## perovskite BaTiO$_{3}$ with 2 Ba replaced by Y and 2 Ti by Al in a supercell of 8 formula units, single quasirandom configuration, fully relaxed at zero pressure
DFT-LDA results
remark: not checked against measurements
energy relative to 0.75 perovskite BaTiO3 + 0.25 perovskite YAlO3: 310.2 meV per formula unit